{"compound": "As1 In4 P1 Sb2", "space_group": "P3m1", "system": "(11-20)-oriented surface, 4.4 Å thin film", "method": "r²SCAN", "IP [eV]": 5.4}
{"compound": "Sb2Te3", "space_group": "P-3m1", "system": "sheet, 3 layers", "method": "rVV10", "IP [eV]": 4.9}
{"compound": "Cd1 Cl1 O2 Sb1", "space_group": "P2_1/m", "system": "(010)-oriented surface, 8.0 Å thin film", "method": "GGA-PBEsol", "IP [eV]": 6.1}
{"compound": "Bi1 O8 Sb1 Sc2", "space_group": "Cmmm", "system": "(010)-oriented surface, 10.4 Å thin film", "method": "GGA-PBEsol", "IP [eV]": 7.3}
{"compound": "As1 Ca2 H1", "space_group": "P4/nmm", "system": "(100)-oriented surface, 8.7 Å thin film", "method": "HSE", "IP [eV]": 3.3}
{"compound": "Cd5 Se3 Te2", "space_group": "R3m", "system": "(010)-oriented surface, 8.8 Å thin film", "method": "GGA-PBEsol", "IP [eV]": 5.5}
{"compound": "Al1 Cd1 Sb1 Se1", "space_group": "R3m", "system": "(11-20)-oriented surface, 10.8 Å thin film", "method": "GGA-PBEsol", "IP [eV]": 5.2}
{"compound": "gadolinium orthochromite (GdCrO3)", "space_group": "Pnma", "system": "(001)-oriented surface, 10.5 Å thin film", "method": "HSE", "remark": "not the ground state", "IP [eV]": 5.7}
{"compound": "Cd1 S2 Zn1", "system": "(110) film, film thickness ca. 10 Å, Miller–Bravais indices {21-30} in the hexagonal parent, Te substitution at the outermost S positions", "method": "r²SCAN", "IP [eV]": 5.7}
{"compound": "cubic BAs", "space_group": "F-43m", "system": "(110) surface, 16.9 Å film", "method": "LAK", "IP [eV]": 5.4}
{"compound": "Li1 Na1 O2", "space_group": "P6_3/mmc", "system": "(11-20)-oriented surface, 8.2 Å thin film", "method": "GGA-PBEsol", "IP [eV]": 3.6}
{"compound": "Re1 S6 Ta1 W1", "space_group": "Cm", "system": "sheet, 3 monolayers", "method": "optB88-vdW", "remark": "doubtful", "IP [eV]": 5.3}
{"compound": "Cl2 Pt1 S2", "space_group": "C2/m", "system": "sheet, 2 monolayers", "method": "r²SCAN+rVV10", "IP [eV]": 7.0}
{"compound": "As1 Cs1 Zn1", "space_group": "P-6m2", "system": "(11-20)-oriented surface, 4.2 Å thin film", "method": "HSE", "IP [eV]": 3.2}
{"compound": "Al2 N4 Sc1 Y1", "space_group": "R3m", "system": "(11-20)-oriented surface, 6.2 Å thin film", "method": "HSE", "IP [eV]": 4.4}
{"compound": "Be1 C1 N2", "space_group": "I-4m2", "system": "(100)-oriented surface, 11.8 Å thin film", "method": "MGGAC", "IP [eV]": 6.5}
{"compound": "Bi1 Ca2 F1", "space_group": "P4/nmm", "system": "(100)-oriented surface, 11.6 Å thin film", "method": "HSE", "IP [eV]": 3.3}
{"compound": "Ni1 Pt1 Sb4", "space_group": "P2/m", "system": "(110)-oriented surface, 6.3 Å thin film", "method": "HSE", "IP [eV]": 4.7}
{"compound": "silver tetrathioarsenate (Ag3AsS4)", "space_group": "Pmn2_1", "system": "(100)-oriented surface, 15.5 Å thin film", "method": "MS0", "IP [eV]": 5.8}
{"compound": "strontium tellurate (SrTeO4)", "system": "(100) film, thickness ≈ 8 Å", "method": "vdW-DF3-opt2", "IP [eV]": 6.7}
{"compound": "rubidium hexafluorohafnate(IV) (Rb2HfF6)", "space_group": "P-3m1", "system": "(11-20)-oriented surface, 12.2 Å thin film", "method": "OFR2", "IP [eV]": 7.9}
{"compound": "Bi1 La1 Ni1", "space_group": "F-43m", "system": "(110)-oriented surface, 9.4 Å thin film", "method": "BLYP", "IP [eV]": 3.1}
{"compound": "I1 N1 U1", "space_group": "P4/nmm", "system": "sheet, 2 monolayers", "method": "LDA+U", "IP [eV]": 4.9}
{"compound": "SiGe", "space_group": "C2", "system": "(100) surface, 12.3 Å film, hydrogen-capped", "method": "MS-PBEl", "IP [eV]": 4.9}
{"compound": "Al3 In1 Sb4", "space_group": "R3m", "system": "(11-20)-oriented surface, 6.6 Å thin film", "method": "HSE", "IP [eV]": 5.2}
{"compound": "Ba1 F6 V2", "space_group": "P-31m", "system": "(11-20)-oriented surface, 11.0 Å thin film", "method": "GGA-PBEsol", "remark": "not the ground state", "IP [eV]": 2.9}
{"compound": "baddeleyite-type titanium(IV) oxide", "space_group": "P2_1/c", "system": "(010)-oriented surface, 4.9 Å thin film", "method": "GGA-PBEsol", "IP [eV]": 6.7, "experimental value": "TiO2 (phase not stated): ionisation energy = 7.3 eV"}
{"compound": "Cu1 Ge1 P1 S1", "space_group": "R3m", "system": "(11-20)-oriented surface, 9.3 Å thin film", "method": "HSE", "IP [eV]": 5.6}
{"compound": "H4 K2 Mg1", "space_group": "I4/mmm", "system": "(100)-oriented surface, 10.0 Å thin film", "method": "optB88-vdW", "IP [eV]": 3.7}
{"compound": "Hg1 Se1 Te1 Zn1", "space_group": "P3m1", "system": "(11-20)-oriented surface, 6.4 Å thin film", "method": "GGA-PBEsol", "IP [eV]": 5.4}
{"compound": "cadmium diiodide (CdI2)", "space_group": "R-3m", "system": "sheet, 1 layer thick", "method": "HISS", "IP [eV]": 7.3}
{"compound": "As2 Ba1 Mn1 O8", "space_group": "C2/m", "system": "(100)-oriented surface, 8.1 Å thin film", "method": "r²SCAN+rVV10", "remark": "not the ground state", "IP [eV]": 7.0}